Simulation summary

[r²SCAN+rVV10//rev-vdW-DF2] reaction MoHCp2* → MoCp2* + H* on Mo(110) (remark: the same calculation in rev-vdW-DF2 missed its lab check): activation energy from the adsorbed reactant = 0.11 eV